DFT results

When Ag2HgSiSe4 in Pmn21 is calculated with HSE, the calculated direct band gap is 1.03 eV and the calculated fundamental gap including spin–orbit effects is 1.01 eV.
We ran HSE on Na3YSi2O7 in P63 and found that its calculated direct band gap is 5.79 eV and its calculated fundamental gap including spin–orbit effects is 5.76 eV.